At the DFT-PBEsol level, BeRh2H2 in I4/mmm, tetragonal shows a magnetic moment of 0.0 μB per atom.
According to r2SCAN+rVV10, NbP in I41md has a magnetic moment of 0.0 μB per atom.
At the DFT-r2SCAN level, Zr3Cu4Si2 in P-62m shows a magnetic moment of 0.0 μB per atom.
According to r2SCAN+rVV10, La2PbS4 in P2221, orthorhombic has a magnetic moment of 0.0 μB per atom.
At the DFT-r2SCAN level, PtHfGe in Pnma, orthorhombic shows a magnetic moment of 0.0 μB per atom.
At the r2SCAN+rVV10 level, PbCaTe2 in P4/mmm, tetragonal shows a magnetic moment of 0.0 μB per atom.
At the r2SCAN+D4 level, LuSBr in Pbcn, orthorhombic shows a magnetic moment of 0.0 μB per atom.
According to DFT-r2SCAN, ScH in Fm-3m has a magnetic moment of 0.1 μB per atom.
At the DFT-r2SCAN level, SnIrCa in P-62m, hexagonal shows a magnetic moment of 0.0 μB per atom.
According to DFT-r2SCAN, RbGeIO6 in P312 has a magnetic moment of 0.0 μB per atom.
According to DFT-HSE06, Li4CN2F2 in C2/m, monoclinic has a magnetic moment of 0.0 μB per atom.
According to DFT-r2SCAN, Na3AsS3 (sodium thioarsenite) in P213, cubic has a magnetic moment of 0.0 μB per atom.